Calculated properties

We ran DFT (r2SCAN) on Sc5TiP6 [C2/m] and found that its permittivity at 633 nm (ε1) is 9.2 and its permittivity at 633 nm (ε2) is 14. When YbHg [Pm-3m] is calculated with DFT (r2SCAN), the permittivity at 633 nm (ε1) is -7.3 and the permittivity at 633 nm (ε2) is 12. We ran DFT (r2SCAN) on LaCuAu [P-6m2] and found that its permittivity at 633 nm (ε1) is -10 and its permittivity at 633 nm (ε2) is 6.7. We ran DFT (r2SCAN) on YPt₂Al [P6₃/mmc] and found that its permittivity at 633 nm (ε1) is -5.2 and its permittivity at 633 nm (ε2) is 11. When La₄RuRh₂ [C2/m] is calculated with DFT (r2SCAN), the permittivity at 633 nm (ε1) is 5.4 and the permittivity at 633 nm (ε2) is 22. We ran DFT (r2SCAN) on YNi₂As₂ [I4/mmm] and found that its permittivity at 633 nm (ε1) is 0.10 and its permittivity at 633 nm (ε2) is 15. We ran DFT (r2SCAN) on CsRu₂As₂ [I4/mmm] and found that its permittivity at 633 nm (ε1) is 11 and its permittivity at 633 nm (ε2) is 9.9. We ran DFT (r2SCAN) on HfMnGa₂ [P4/mmm] and found that its permittivity at 633 nm (ε1) is 1.8 and its permittivity at 633 nm (ε2) is 19. When Sr₂AuIn₇ [P-4m2] is calculated with DFT (r2SCAN), the permittivity at 633 nm (ε1) is -4.7 and the permittivity at 633 nm (ε2) is 26. We ran DFT (r2SCAN) on CaYPt₂ [Amm2] and found that its permittivity at 633 nm (ε1) is 7.6 and its permittivity at 633 nm (ε2) is 19. We ran DFT (r2SCAN) on CrPt₈ [I4/mmm] and found that its permittivity at 633 nm (ε1) is -17 and its permittivity at 633 nm (ε2) is 24. When Y₄SiTe₃ [Cmmm] is calculated with r²SCAN+rVV10, the permittivity at 633 nm (ε1) is 5.3 and the permittivity at 633 nm (ε2) is 7.9. We ran DFT (r2SCAN) on SrPdPtIn₅ [Imm2] and found that its permittivity at 633 nm (ε1) is -12 and its permittivity at 633 nm (ε2) is 21. We ran DFT (r2SCAN) on Ca₄Pt₂Zn₃ [C2/m] and found that its permittivity at 633 nm (ε1) is -9.0 and its permittivity at 633 nm (ε2) is 13. We ran DFT (r2SCAN) on LaPt₃As [P4/nmm] and found that its permittivity at 633 nm (ε1) is 1.8 and its permittivity at 633 nm (ε2) is 18. When PtCu3Zn4 [Pmma] is calculated with DFT (r2SCAN), the permittivity at 633 nm (ε1) is -16 and the permittivity at 633 nm (ε2) is 8.3.